Simulation summary

## FrYO2 (P63/mmc), (11-20) surface, 7.1 Å film
HSE06 results
E_surf: 0.48 J m⁻²